First-principles data

Formula  Space group  System  Theory  Remark  Result
half-Heusler ThNiSn  -  -  GW (G0W0@r2SCAN)  -  theoretical direct band gap 0.62 eV; renormalisation factor Z at the valence-band maximum 0.74; quasiparticle renormalization factor Z at the CBM 0.71; theoretical band gap in the presence of spin-orbit coupling 0.28 eV; theoretical spin-orbit-corrected direct band-gap energy 0.33 eV
interface of GaN with InxAl1−xN (x = 0.1875), strained to ZnO (0001)  -  -  HSE06 + spin-orbit coupling  this method failed a lab check: barrier for holes  band offset VBM(GaN) − VBM(In0.1875Al0.8125N) 0.371 eV
orthorhombic Sc3PN  Cmcm  -  DFT-r2SCAN  -  ΔHf -1.55 eV atom⁻¹
triclinic PbVO(PO4)  P-1  -  r2SCAN + spin-orbit coupling  -  orbital magnetic moment of vanadium with spins along [3 0 −1] -0.044 Bohr magnetons; orbital magnetic moment of vanadium with spins along [0.79 0.53 1] -0.040 Bohr magnetons
amorphous Sc2O3 on SiGe3  -  -  DFT-r2SCAN  a learned potential made the glass; this method failed its lab check  insulator density 3.718 g/cc; relative permittivity of the insulating film at optical frequencies 4.258
rhombohedral BaIrPd2In4  R-3m  -  DFT-r2SCAN  -  EFG tensor eigenvalue Vzz for Ir -2.02 ×10²¹ V/m²; η of the EFG at Ir 0.00
orthorhombic ZnBeTe2  Pmn21  -  r2SCAN + spin-orbit coupling  -  intrinsic σ/τ at 900 K 2.3e-05 ×10¹⁸ per Ω m s
orthorhombic MoO3  Cmcm  -  r2SCAN+rVV10 shifted to the HSE06 gap  -  linear absorption coefficient (direct transitions, 589 nm) 3.0 per μm
hexagonal SnTeSe3  P63mc  -  r2SCAN+rVV10  -  EFG tensor eigenvalue Vzz for Te -0.41 ×10²¹ V/m²; η of the EFG at Te 0.00
tetragonal Sr4GeP  P4/mmm  -  DFT-r2SCAN  -  unsigned quadrupole coupling constant (QCC) of Ge 0.706 MHz; max. NQR freq. (Ge) 0.118 MHz; EFG tensor eigenvalue Vzz for P -0.01 ×10²¹ V/m²
hexagonal Mg2Ni  P6222  -  DFT-r2SCAN  -  lowest plasmon energy 11.46 eV
rhombohedral RbTeF6  R-3m  -  DFT-r2SCAN  -  ΔHf -2.39 eV atom⁻¹
VN/3C-SiC(110) interface  -  -  DFT-r2SCAN  -  interfacial energy γ 1.56 J/m^2
skutterudite IrAs3  -  V_As  DD-RSH-CAM  -  double acceptor level (-/2-) above Ev 0.05 eV; double acceptor level (-/2-) below Ec 0.46 eV
MgFeSn2  Cmcm  -  r2SCAN + spin-orbit coupling  -  orbital moment per Fe atom (M ∥ a) 0.089 Bohr magnetons; orbital moment per Sn atom (M ∥ a) 0.002 Bohr magnetons; orbital moment μL of Fe for b-axis magnetisation 0.075 Bohr magnetons; orbital moment μL of Sn for b-axis magnetisation 0.004 Bohr magnetons
Li2Si2O5  Ccc2  -  DFT-r2SCAN  signs depend on the cell's orientation  second harmonic generation (SHG) coefficient d33 0.18 pm/V; second harmonic generation (SHG) coefficient d32 0.11 pm/V; second harmonic generation (SHG) coefficient d31 0.00 pm/V